Simulation summary

According to DFT-r2SCAN, SrTh2H6 (P-3m1, trigonal) has a density ρ of 7.14 g/cm³, a formation energy ΔEcp relative to the most competing phases of 7 meV/atom, an E_coh per atom of 3.66 eV per atom and a DOS at the Fermi level of 0.18 per eV per atom. At the DFT-r2SCAN level, YMo2N5 (Cmm2) shows a density ρ of 5.34 g/cm³, a formation energy ΔEcp relative to the most competing phases of 182 meV/atom, an E_coh per atom of 5.60 eV per atom and a DOS at the Fermi level of 0.14 per eV per atom. At the DFT-r2SCAN level, SrNi2C2 (Pm, monoclinic) shows a density ρ of 4.88 g/cm³, a formation energy ΔEcp relative to the most competing phases of 138 meV/atom, an E_coh per atom of 5.28 eV per atom and a DOS at the Fermi level of 0.24 per eV per atom. According to DFT-r2SCAN, WCu3 (P-1) has a density ρ of 12.27 g/cm³, a formation energy ΔEcp relative to the most competing phases of 53 meV/atom, an E_coh per atom of 4.86 eV per atom and a DOS at the Fermi level of 0.33 per eV per atom.